{"formula": "ZnNiTi(PO4)3", "sg": "#161", "xc": "DFT-HSE06", "sizes of the largest moments within atomic spheres (Ni) [μB]": 1.06}
{"formula": "CsGa7", "sg": "#166", "xc": "DFT-r2SCAN", "unscreened plasma energy of free electrons [eV]": 2.48, "least unscreened plasma energy over polarisations [eV]": 0.91, "lowest plasmon [eV]": 10.80, "sunlight absorbed by an opaque piece [%]": 42, "daylight through a 10 nm film [%]": 13, "width of hyperbolic range [eV]": 0.01}
{"formula": "Ba3Ni2Ga9", "sg": "#71", "xc": "DFT-r2SCAN", "width of hyperbolic range [eV]": 0.00, "mean interband ε2 from 800 to 2500 nm": 35}
{"formula": "Zr4InC2Te", "sg": "#187", "xc": "DFT-r2SCAN", "interband ε2 (3 eV)": 11, "interband ε2 (5 eV)": 10}